Formula & Space group & Theory & Result \\
\hline
monoclinic AuCl$_{3}$ (gold(III) chloride) & P2$_{1}$/c & r2SCAN+rVV10 & minimum gold–chlorine bond distance d$_{min}$ 2.26 Å \\
tetragonal Sc$_{3}$MnIr$_{4}$ & P4/mmm & DFT-r2SCAN & minimum manganese–iridium bond distance d$_{min}$ 2.68 Å; minimum scandium–iridium bond distance d$_{min}$ 2.76 Å \\
orthorhombic Hf$_{4}$GeN$_{2}$ & Cmcm & DFT-r2SCAN & minimum hafnium–nitrogen bond distance d$_{min}$ 2.20 Å; minimum hafnium–germanium bond distance d$_{min}$ 2.63 Å \\
monoclinic CaCuO$_{2}$ & C2/m & DFT-r2SCAN & minimum copper–oxygen bond distance d$_{min}$ 1.99 Å; minimum calcium–oxygen bond distance d$_{min}$ 2.32 Å \\
orthorhombic BaMg$_{5}$Zn$_{2}$ & Immm & DFT-r2SCAN & minimum magnesium–zinc bond distance d$_{min}$ 2.74 Å; minimum barium–zinc bond distance d$_{min}$ 3.52 Å \\
La2Ga2Ge & C2/m & DFT-r2SCAN & Ga–Ga nearest-neighbor distance 2.43 Å; minimum gallium–germanium bond distance d$_{min}$ 2.54 Å; minimum lanthanum–gallium bond distance d$_{min}$ 3.09 Å \\
K2NiNp3O12 & C2/m & DFT-r2SCAN & minimum neptunium–oxygen bond distance d$_{min}$ 1.87 Å; minimum nickel–oxygen bond distance d$_{min}$ 1.99 Å; minimum potassium–oxygen bond distance d$_{min}$ 2.81 Å \\
hexagonal Ti$_{3}$CoAl$_{3}$Ge$_{2}$ & P-62m & DFT-r2SCAN & minimum cobalt–aluminum bond distance d$_{min}$ 2.42 Å; minimum aluminum–germanium bond distance d$_{min}$ 2.53 Å; minimum titanium–cobalt bond distance d$_{min}$ 2.55 Å \\
Cm2SiBr2 & P-3m1 & r2SCAN+rVV10 & nearest-neighbour distance d(Cm–Si) 2.91 Å; nearest-neighbour distance d(Cm–Br) 3.00 Å \\
monoclinic Rb$_{2}$NpCl$_{2}$F$_{4}$ & C2/m & r2SCAN+rVV10 & minimum neptunium–fluorine bond distance d$_{min}$ 2.14 Å; minimum neptunium–chlorine bond distance d$_{min}$ 2.66 Å; minimum rubidium–fluorine bond distance d$_{min}$ 2.84 Å \\
orthorhombic Na$_{3}$CuO$_{2}$ & Ibam & DFT-r2SCAN & minimum copper–oxygen bond distance d$_{min}$ 1.86 Å; minimum sodium–oxygen bond distance d$_{min}$ 2.30 Å \\
orthorhombic Cs$_{2}$MnSiO$_{4}$ & Cmc2$_{1}$ & r2SCAN+U & minimum silicon–oxygen bond distance d$_{min}$ 1.63 Å; minimum manganese–oxygen bond distance d$_{min}$ 2.00 Å; minimum cesium–oxygen bond distance d$_{min}$ 2.97 Å \\
Hf5Ge3B & P63/mcm & DFT-r2SCAN & minimum hafnium–boron bond distance d$_{min}$ 2.38 Å; minimum hafnium–germanium bond distance d$_{min}$ 2.78 Å; Hf–Hf nearest-neighbor distance 2.79 Å \\
K4BiIn3O8 & R-3m & DFT-r2SCAN & minimum indium–oxygen bond distance d$_{min}$ 2.23 Å; minimum bismuth–oxygen bond distance d$_{min}$ 2.36 Å; minimum potassium–oxygen bond distance d$_{min}$ 2.66 Å \\
RbCeBeSe4 & P21/m & r2SCAN+rVV10 & minimum beryllium–selenium bond distance d$_{min}$ 2.16 Å; minimum cerium–selenium bond distance d$_{min}$ 2.79 Å; minimum rubidium–selenium bond distance d$_{min}$ 3.29 Å \\
MgZrP & P4/nmm & DFT-r2SCAN & minimum magnesium–phosphorus bond distance d$_{min}$ 2.56 Å; minimum zirconium–phosphorus bond distance d$_{min}$ 2.78 Å \\